Task: estimate the r2SCAN result for Ga$_2$Mg$_5$ (space group Ibam).
Answer: gallium electric field gradient (V$_{zz}$) -1.96 ×10²¹ V/m², EFG asymmetry (Ga) 0.16, Ga NQCC (absolute value) 8.12 MHz and highest NQR transition frequency for Ga 4.08 MHz

Q: What does r2SCAN give for tetragonal YOF (space group P4/nmm)?
A: The m$_e$* (DOS) is 0.98 m_0, the electron effective density of states (Nc) at 300 K is 2.5e+19 cm⁻³, the energy offset of the second conduction band from the first is 0.00 eV, the effective mass (holes) is 1.9 m_0, the m*$_{DOS}$,h is 8.9 m_0 and the effective density of states in the valence band at 300 K is 6.6e+20 cm⁻³.

Task: estimate the r2SCAN result for Au$_3$SrBa$_2$ (space group P$\bar{3}$m1).
Answer: ρ × λ (worst axis) 18.3 ×10⁻¹⁶ Ω m²

Q: What does r2SCAN+rVV10 give for MgGdCsS$_3$ (space group Cmcm)?
A: The magnetic moment is 0.00 μB/atom.